formula; symmetry; method; remark; result
Ag₃NbSe₂Te₂; Cmm2; GGA-PBEsol; -; "direction-averaged hole mass m_h (harmonic mean) 0.445 mₑ; VRH shear modulus G 12.57 GPa; polycrystalline Young's modulus (Hill) 32.38 GPa; ν_H 0.288; longitudinal wave speed c_L in a polycrystal 2.688 km/s"
Mg2Zn2SeTe3; Cm; GGA-PBEsol; -; "direction-averaged hole mass m_h (harmonic mean) 0.293 mₑ; VRH shear modulus G 17.05 GPa; polycrystalline Young's modulus (Hill) 45.40 GPa; ν_H 0.331; longitudinal wave speed c_L in a polycrystal 3.829 km/s"
Ca2ZnWO6; I4/m; GGA-PBEsol; doubtful; direction-averaged hole mass m_h (harmonic mean) 0.724 mₑ
Ba2CdO3; Immm; GGA-PBEsol; -; "direction-averaged hole mass m_h (harmonic mean) 1.146 mₑ; VRH shear modulus G 33.48 GPa; polycrystalline Young's modulus (Hill) 88.28 GPa; ν_H 0.318; longitudinal wave speed c_L in a polycrystal 4.373 km/s"
Se₃TeW₂; P-6m2; SCAN+rVV10; -; direction-averaged hole mass m_h (harmonic mean) 0.579 mₑ
Ca₂CuInS₄; I-42m; DFT-LDA; doubtful; direction-averaged hole mass m_h (harmonic mean) 2.821 mₑ
MoO₆W; Cmm2; r²SCAN+rVV10; doubtful; direction-averaged hole mass m_h (harmonic mean) 1.659 mₑ
BBrO₃Pb₂; P321; r²SCAN; -; direction-averaged hole mass m_h (harmonic mean) 1.105 mₑ
As₂HfO₈Sr; P-3m1; GGA-PBEsol; -; "direction-averaged hole mass m_h (harmonic mean) 2.272 mₑ; VRH shear modulus G 36.82 GPa; polycrystalline Young's modulus (Hill) 94.46 GPa; elastic stiffness c11 156.4 GPa; elastic stiffness c12 78.55 GPa"
Br₂IK; P6₃/mmc; SCAN; -; direction-averaged hole mass m_h (harmonic mean) 1.935 mₑ
BaCaCdTe₃; Cmcm; r²SCAN; -; direction-averaged hole mass m_h (harmonic mean) 0.453 mₑ
K₂Na₂Te₄Ti; C222; DFT-LDA; -; direction-averaged hole mass m_h (harmonic mean) 0.890 mₑ
ClFRb; I4/mmm; PBEsol+D3(BJ); -; "direction-averaged hole mass m_h (harmonic mean) 3.136 mₑ; VRH shear modulus G 12.69 GPa; polycrystalline Young's modulus (Hill) 33.34 GPa; elastic stiffness c11 44.41 GPa; elastic stiffness c12 25.52 GPa"
BaLaH5; C2/c; r²SCAN; -; direction-averaged hole mass m_h (harmonic mean) 0.830 mₑ
Al₂AsGa₂PSb₂; Amm2; TM; doubtful: the cell isn't fully relaxed; direction-averaged hole mass m_h (harmonic mean) 0.167 mₑ
HgSe₂Zn; P-4m2; HLE17; -; direction-averaged hole mass m_h (harmonic mean) 0.198 mₑ